DFT results

Compound  Symmetry  Functional  Remark  Average distance from Au to its 2 nearest neighbors [Å]
trigonal Au3CsS2  P-3m1, #164  GGA-PBE  doubtful  2.353